Computed values

[MS-PBEl] cubic Nb6GaGe (#200): average DOS within approximately ±0.4 eV of the Fermi level = 1.133 states/eV per atom, ΔE_mix vs. Pm-3n Nb3Ge and Pm-3n Nb3Ga = -0.672 meV/atom
[r2SCAN] rhombohedral Hf4Zr2TiN7 (#160), carbon-for-nitrogen substitution (site 4 of 7), 4.76% C: average DOS within approximately ±0.4 eV of the Fermi level = 0.309 states/eV per atom